Calculated properties

formula & space group & functional & result \\
\hline
PdNb$_{14}$Ta & Cmmm, No. 65 & r2SCAN meta-GGA & Ta 5d partial density of states at the Fermi level per eV per Ta atom 1.01; Nb 4d partial density of states at the Fermi level per eV per Nb atom 0.96; Pd 4d partial density of states at the Fermi level per eV per Pd atom 0.25 \\
MgZr6In & P4/mmm & r2SCAN meta-GGA & formation energy per atom -0.13 eV atom⁻¹ \\
FeLa$_{6}$Ge$_{2}$ & P$\bar{6}$2m, No. 189 & r2SCAN meta-GGA & Bader partial charge averaged over La sites 0.89 e; Bader partial charge averaged over Fe sites -1.53 e; Bader partial charge averaged over Ge sites -1.90 e \\
Pt$_{3}$Hf$_{2}$Mg$_{2}$ & R$\bar{3}$m, No. 166 & r2SCAN meta-GGA & ρ × λ (worst axis) 37.9 ×10⁻¹⁶ Ω m² \\
Ca$_{4}$SiP & I4$_{1}$/amd, No. 141 & r2SCAN meta-GGA & σ$_{abs}$/V for a small spherical nanoparticle in water at λ = 400–700 nm 9.0 μm²/μm³; σ$_{abs}$/V for a small spherical nanoparticle in water at λ = 700–1350 nm 2.8 μm²/μm³ \\
Mg6Rh5Bi & Immm & r2SCAN meta-GGA & Drude plasma energy ħΩ_p 4.19 eV; v$_{F}$,rms 5.93 ×10⁵ m/s; electrical resistivity times electron MFP 18.5 ×10⁻¹⁶ Ω m²; smallest intraband plasma frequency 3.49 eV; ω$_{p}$,max 5.20 eV; best-axis ρλ 11.8 ×10⁻¹⁶ Ω m² \\
InIr$_{2}$RhMg$_{2}$Y$_{3}$ & Amm2, No. 38 & r2SCAN meta-GGA & density of states at the Fermi level with spin-orbit coupling 0.60 per eV per atom \\
C$_{17}$H$_{12}$BrFN$_{2}$O$_{2}$ & P$\bar{1}$, No. 2 & r2SCAN+rVV10 & cell volume per atom 10.4 Å³/atom \\
NdCu4Au & F-43m & r2SCAN meta-GGA & formation energy per atom -0.30 eV atom⁻¹ \\
TaSiAs & P4/nmm, No. 129 & r2SCAN meta-GGA & bulk modulus K 169 GPa \\
TcLa$_{7}$Br$_{12}$ & R$\bar{3}$, No. 148 & r2SCAN+rVV10 & La 5d electron count per atom (filled states) 1.9; lanthanum 5d band centre (filled states only, valence band top at zero) -3.20 eV; La 4f electron count per atom (filled states) 0.2; lanthanum 4f band centre (filled states only, valence band top at zero) -2.63 eV; Tc 4d electron count per atom (filled states) 6.2; technetium 4d band centre (filled states only, valence band top at zero) -1.67 eV \\
CuHfGeAs & P4/nmm, No. 129 & r2SCAN meta-GGA & bare Drude plasma energy 3.33 eV; lowest unscreened intraband plasma energy over electric-field directions 1.68 eV; lowest volume plasmon energy E$_{p}$ 18.42 eV; solar energy absorption of an opaque layer 48 %; luminous transmittance T$_{lum}$ for a 10 nm thin film 24 %; hyperbolic window width 0.00 eV \\